| crystal | space group | system | functional | result | experimental value |
|---|---|---|---|---|---|
| orthorhombic BSe | Fmm2 | 2D form, 3 layers | HISS | computed direct band gap 4.350 eV | - |
| PtAuGa2 | P-3m1 | - | r2SCAN | N(E) within ~0.4 eV of E$_{F}$ 0.357 states/eV per atom | - |
| monoclinic ordered PbSnSe$_{0.75}$Te$_{1.25}$ | Cm | - | r2SCAN | computed width of the largest electronic gap close to E$_{F}$ 0.469 eV; computed HOMO-LUMO energy gap ΔE$_{HL}$ 0.469 eV | - |
| orthorhombic HgSe(100) | Pmmn | 8.7 Å film | HISS+SOC | computed direct band gap 1.643 eV | bulk HgSe (F-43m): band gap 0.0 eV (zero-gap material) |